Computed values

[r2SCAN+rVV10] bare Co(0001), reaction CoCp(CO)2 → C7H4CoO2* + H* (by C-H scission; CoCp(CO)2 = dicarbonyl(cyclopentadienyl)cobalt), 0.84 nm² cell: Bader charge of the reacting Co atom at the transition state = 0.12 e, Bader charge of the reacting C atom at the transition state = -0.27 e, Bader charge of the reacting H atom at the transition state = -0.09 e
[r2SCAN+rVV10] wurtzite CoO(0001) with 5.7 bridging OH per nm² (a model of cobalt's native oxide), reaction Ru(PhEt)(Et-chd) → C16H21Ru* + H* (by C-H scission, and then H2O leaves to the gas, taking the surface's OH with it; Ru(PhEt)(Et-chd) = (1-ethyl-1,4-cyclohexadiene)(ethylbenzene)ruthenium), 1.40 nm² cell: Bader charge of the reacting Co atom at the transition state = 1.23 e, Bader charge of the reacting O atom at the transition state = -1.22 e, Bader charge of the reacting C atom at the transition state = -0.47 e, Bader charge of the reacting H atom at the transition state = 0.45 e